## Hf2VCN2 [P3m1, no. 156]
MACE-MPA-0 (machine-learned potential) results
isotropic shear modulus μ (Hill approximation): 139.8 GPa
isotropic Young's modulus in the Voigt–Reuss–Hill (VRH) scheme: 355.6 GPa
elastic stiffness c11: 445.8 GPa
elastic stiffness c12: 160.4 GPa
elastic stiffness c13: 172.2 GPa
elastic stiffness c33: 442.6 GPa

## Rb2MgFeH6 [P-3m1]
AM05 results
isotropic shear modulus μ (Hill approximation): 13.76 GPa
isotropic Young's modulus in the Voigt–Reuss–Hill (VRH) scheme: 34.10 GPa
elastic stiffness c11: 38.45 GPa
elastic stiffness c12: 12.38 GPa
elastic stiffness c13: -1.26 GPa
elastic stiffness c33: 112.7 GPa

## CsTlSe2 [I4/mcm, no. 140]
HSE06 results
isotropic shear modulus μ (Hill approximation): 9.27 GPa
isotropic Young's modulus in the Voigt–Reuss–Hill (VRH) scheme: 23.59 GPa
elastic stiffness c11: 28.97 GPa
elastic stiffness c12: 8.24 GPa
elastic stiffness c13: 5.75 GPa
elastic stiffness c33: 65.55 GPa

## TiCu9 [C2/m]
EAM (force field) results
isotropic shear modulus μ (Hill approximation): 29.86 GPa
isotropic Young's modulus in the Voigt–Reuss–Hill (VRH) scheme: 80.84 GPa
maximum zone-centre vibrational frequency of the computational cell: 305.8 cm⁻¹
Poisson's ratio (Hill): 0.353
polycrystalline longitudinal sound velocity: 3.979 km/s
aggregate shear-wave velocity VS: 1.895 km/s

## PtNi6 [R-3m, no. 166]
EAM (force field) results
isotropic shear modulus μ (Hill approximation): 71.96 GPa
isotropic Young's modulus in the Voigt–Reuss–Hill (VRH) scheme: 190.3 GPa
elastic stiffness c11: 297.8 GPa
elastic stiffness c12: 133.5 GPa
elastic stiffness c13: 110.3 GPa
elastic stiffness c33: 305.8 GPa

## HfTiGe [I4/mmm, no. 139]
MACE-MPA-0 (machine-learned potential) results
isotropic shear modulus μ (Hill approximation): 72.60 GPa
isotropic Young's modulus in the Voigt–Reuss–Hill (VRH) scheme: 186.8 GPa
elastic stiffness c11: 188.4 GPa
elastic stiffness c12: 117.0 GPa
elastic stiffness c13: 112.0 GPa
elastic stiffness c33: 266.1 GPa

## Hf3TiZr8N4 [C2/m, no. 12]
SevenNet-l3i5 (machine-learned potential) results
isotropic shear modulus μ (Hill approximation): 47.65 GPa
isotropic Young's modulus in the Voigt–Reuss–Hill (VRH) scheme: 126.6 GPa
maximum zone-centre vibrational frequency of the computational cell: 503.0 cm⁻¹
HfZr2N–TiZr2N mixing energy (Immm endmembers as reference): 6.527 meV/atom
Poisson's ratio (Hill): 0.328
polycrystalline longitudinal sound velocity: 4.837 km/s

## SrMgZnSb2O8 [P3]
MACE-MPA-0 (machine-learned potential) results
isotropic shear modulus μ (Hill approximation): 16.12 GPa
isotropic Young's modulus in the Voigt–Reuss–Hill (VRH) scheme: 44.63 GPa
maximum zone-centre vibrational frequency of the computational cell: 897.8 cm⁻¹
Poisson's ratio (Hill): 0.385
polycrystalline longitudinal sound velocity: 4.686 km/s
aggregate shear-wave velocity VS: 2.029 km/s

## VWSi4 [P4/mmm, no. 123]
PET-MAD-S 1.6 (machine-learned potential) results
isotropic shear modulus μ (Hill approximation): 180.1 GPa
isotropic Young's modulus in the Voigt–Reuss–Hill (VRH) scheme: 415.0 GPa
elastic stiffness c11: 356.4 GPa
elastic stiffness c12: 141.1 GPa
elastic stiffness c13: 80.06 GPa
elastic stiffness c33: 479.1 GPa

## Hg2Zn3Se3Te2 [R3m, no. 160]
Stillinger-Weber (force field) results
isotropic shear modulus μ (Hill approximation): 21.10 GPa
isotropic Young's modulus in the Voigt–Reuss–Hill (VRH) scheme: 56.53 GPa
elastic stiffness c11: 92.61 GPa
elastic stiffness c12: 46.52 GPa
elastic stiffness c13: 40.79 GPa
elastic stiffness c33: 87.87 GPa

## Ba2Cu2Cr2TeS5 [Pm, no. 6]
SevenNet-0 (machine-learned potential) results
isotropic shear modulus μ (Hill approximation): 22.09 GPa
isotropic Young's modulus in the Voigt–Reuss–Hill (VRH) scheme: 58.36 GPa
maximum zone-centre vibrational frequency of the computational cell: 293.2 cm⁻¹
BaCuCrTe3–BaCuCrS3 mixing energy (P21/m endmembers as reference): 42.83 meV/atom
Poisson's ratio (Hill): 0.321
polycrystalline longitudinal sound velocity: 4.137 km/s

## Sc5Al3N8 [R-3m]
MACE-MPA-0 (machine-learned potential) results
isotropic shear modulus μ (Hill approximation): 142.5 GPa
isotropic Young's modulus in the Voigt–Reuss–Hill (VRH) scheme: 350.8 GPa
elastic stiffness c11: 427.7 GPa
elastic stiffness c12: 135.4 GPa
elastic stiffness c13: 85.75 GPa
elastic stiffness c33: 485.5 GPa